Simulation summary

According to hybrid DFT (HSE06), a Zn vacancy in monoclinic InGaZnO<sub>4</sub> (indium gallium zinc oxide) in P2/m (Ga and Zn ordered in rows, charge -1, spin 1/2, about Cs symmetry, nucleus: O with 1 Zn at 2.02 Å and 3 In at 2.15 to 2.19 Å, 2.71 Å from the atom with the most spin) (remark: this charge is never the stable one) has a principal ¹⁷O hyperfine value (smallest in size) of 6.86 MHz, a principal ¹⁷O hyperfine value (middle in size) of 7.05 MHz, a principal ¹⁷O hyperfine value (largest in size) of -25.6 MHz and a core-polarization part of the isotropic ¹⁷O hyperfine coupling of 9.11 MHz.
At the PBEsol ΔSCF on r2SCAN geometries level, Ge incorporated on the Si sublattice neighboring an O vacancy in low quartz (SiO<sub>2</sub>) (charge +2, atom: O with 1 Si at 1.68 Å and 1 Ge at 1.69 Å, 1.7 Å from the defect) (remark: such values missed their lab check; an unsure alignment) shows a core-level O 1s binding-energy shift (relative to the perfect crystal) of 2.37 eV.
At the optB88-vdW on rev-vdW-DF2 geometries level, an ordered monolayer of the thiol C12H10S (R-SH → RS* + H*, R = biphenyl-4-yl, H* on a surface anion) on clean monoclinic HfO<sub>2</sub>(-111) (remark: not checked against measurements; a small difference, which magnifies errors; at one density or more, protons moved, so the layer isn't quite the equation's product) shows a reaction energy per added molecule (on going from 2.29 to 4.58 per nm², negative if favourable) of -1.2 eV.
According to r2SCAN+rVV10, the reaction Br* + H* → HBr(g) (recombinative desorption) at the two atoms of one dimer (Si-Br and Si-H) on H/Si(001)-(2×1), H-covered everywhere but the reaction site (slab model with a 2.36 nm² lateral cell) has a Br-H distance at the transition state (a bond that the reaction forms) of 1.45 Å, a Si-H distance at the transition state (a bond that the reaction breaks) of 3.21 Å, a Si-Br distance at the transition state (a bond that the reaction breaks) of 3.68 Å and a lower bound on the transition state's imaginary frequency of 257 cm-1.
According to rev-vdW-DF2, the elementary step SiHOC(CH<sub>3</sub>)(CHC(CH<sub>3</sub>)(O))(ads) → acac(ads) + SiH(ads) on the Ru(0001) surface (acac: acetylacetonate) has a O-Si distance in the transition state (breaking bond) of 2.63 Å, a magnitude of the transition state's imaginary frequency (rigid slab) of 90 cm-1, a net Bader charge on the adsorbate in the transition state of -0.47 e and a zero-point correction to the forward barrier of -0.03 eV.
According to RPBE + Boltzmann transport with electron-phonon scattering, LuAu2 in I4/mmm (remark: the same calculation in r2SCAN missed its lab check on Hall coefficients for a constant mean free path) has an ordinary weak-field Hall coefficient at 295 K (negative if electron-like) (field along a) of -2.38 ×10⁻¹⁰ m³/C, an ordinary weak-field Hall coefficient at 295 K (negative if electron-like) (field along c) of 2.03 ×10⁻¹⁰ m³/C, an ordinary weak-field Hall coefficient at 295 K (negative if electron-like) (averaged over directions) of -0.906 ×10⁻¹⁰ m³/C and a phonon-limited Hall mobility at 295 K (from the means over directions) of 10 cm²/(V s).
At the harmonic transition-state theory on rev-vdW-DF2 level, the reaction MoN(CO)* → Mo(CO)* + N* on Mo(110) (remark: this method missed its lab check on barriers) shows a log10 of the forward rate constant in s⁻¹ (200 °C) of 6.5, a log10 of the forward rate constant in s⁻¹ (300 °C) of 7.6, a log10 of the forward rate constant in s⁻¹ (400 °C) of 8.4 and a log10 of the backward rate constant in s⁻¹ (300 °C, per site at unit coverages) of 11.1.
At the rev-vdW-DF2 level, the reaction Me-amd* + H2O* → HMe-amd* + OH* on Ir(111) (HMe-amd: N,N'-dimethylacetamidine, Me-amd: N,N'-dimethylacetamidinate) shows a O-H distance in the transition state (breaking bond) of 1.16 Å, a N-H distance in the transition state (forming bond) of 1.39 Å, a magnitude of the transition state's imaginary frequency (rigid slab) of 650 cm-1, a net Bader charge on the adsorbate in the transition state of -0.53 e and a zero-point correction to the forward barrier of -0.11 eV.